Simulation summary

Ru(dmpd)2/purge/HCOOH/purge cycle for thermal ALD of Ru on Ru(10-11), doses: 10 Pa for 2 s then 100 Pa for 10 s, with 5 s purges, dmpd: 2,4-dimethylpentadienyl; a mean-field microkinetic model on r²SCAN+rVV10//rev-vdW-DF2 (worse than guessing on published processes) (remark: this model missed its lab check; the model has no sink for the precursor's carbon, so any that stays limits growth; self-limited growth, with solid C favoured); net Ru loading per cycle at T = 300 °C: 0.49 atoms/nm²